DFT results

Ag7Hg4AlSn3TcTe8Se8 (P1) by r²SCAN+rVV10 -> shear elastic modulus 12 GPa, modulus of elasticity in tension 32 GPa